Simulation summary

Calculations on rhombohedral ordered Ga₀.₅Al₁.₅O₃ (R-3, #148) (R-3 ordering, 12% unlike pairs) with revTPSS (remark: doubtful: it includes the strain energy of another functional's geometry) yield a ΔE relative to the R3 configuration of 2.036 meV/atom.